Computed values

Formula & System & Functional & Remark & Energy of the transition state less that on the clean surface, both relative to the gas [eV] \\
\hline
the reaction Ru(cymene)(tmm)* → Ru(CH2C(CH)CH2)(cymene)* + H* on Ru(0001) precovered with 10.1 H per nm² & 1.59 nm² cell, cymene: p-cymene, tmm: trimethylenemethane & r2SCAN+rVV10//rev-vdW-DF2 & the same calculation in rev-vdW-DF2 missed its lab check on clean surfaces' barriers; the search may have missed a lower arrangement of the layer; the clean surface's value is doubtful & 0.26 \\
reaction Mo(Cp)* → Mo* + (Cp)* on Mo(110) precovered with 10.7 O per nm² & 1.12 nm² cell & RPBE//rev-vdW-DF2 & the layer has a lower arrangement that the search missed; the saddle has no imaginary mode on a rigid slab; the layer rearranges into a higher form than its reference, and a lower one may exist; DFT didn't follow the whole path; it binds differently on the clean surface & 3.21 \\